With DFT-LDA, we obtain for the (11-20) surface plane of NiAs-type TiSe in P63/mmc, No. 194 (10.1 Å film) a density of states within about 0.2 eV of the Fermi level of 0.898 states/eV per atom.

Calculations on the (110) surface of PtGe2 in Fm-3m (10.6 Å film) with optB88-vdW yield a density of states within about 0.2 eV of the Fermi level of 0.445 states/eV per atom.